1. Mg5NiRh4 [P4/mmm, no. 123]: DFT-r2SCAN elastic modulus c11 181 GPa, elastic modulus c12 89.0 GPa, elastic modulus c13 89.8 GPa, elastic modulus c33 185 GPa, elastic modulus c44 77.1 GPa, elastic modulus c66 80.1 GPa
2. Ca2PtGa3 [P63/mmc, no. 194]: DFT-r2SCAN elastic modulus c11 136 GPa, elastic modulus c12 41.5 GPa, elastic modulus c13 49.4 GPa, elastic modulus c33 176 GPa, elastic modulus c44 57.7 GPa
3. BaPd(SeO3)2 [C2/c, no. 15]: DFT-r2SCAN elastic modulus c44 34.5 GPa, elastic modulus c55 16.3 GPa, elastic modulus c66 6.9 GPa, elastic modulus c15 5.9 GPa, elastic modulus c25 9.1 GPa, elastic modulus c35 13.1 GPa
4. SrFeSn(PO4)3 [R-3, no. 148]: r2SCAN+U elastic modulus c11 93.7 GPa, elastic modulus c12 -6.6 GPa, elastic modulus c13 48.5 GPa, elastic modulus c33 191 GPa, elastic modulus c44 58.1 GPa, elastic modulus c14 -6.8 GPa
5. Y2ScNi2 [C2/m, no. 12]: DFT-r2SCAN elastic modulus c46 -1.4 GPa
6. BS [P-3m1, no. 164]: r2SCAN+rVV10 elastic modulus c11 312 GPa, elastic modulus c12 38.6 GPa, elastic modulus c13 8.6 GPa, elastic modulus c33 32.8 GPa, elastic modulus c44 6.3 GPa, elastic modulus c14 -2.8 GPa
7. LaPd7Cu5 [Imm2]: DFT-r2SCAN elastic modulus c44 49.2 GPa, elastic modulus c55 44.4 GPa, elastic modulus c66 44.8 GPa
8. Mg2ZrRh3 [P-3m1]: DFT-r2SCAN elastic modulus c11 246 GPa, elastic modulus c12 106 GPa, elastic modulus c13 98.3 GPa, elastic modulus c33 249 GPa, elastic modulus c44 67.5 GPa, elastic modulus c14 2.1 GPa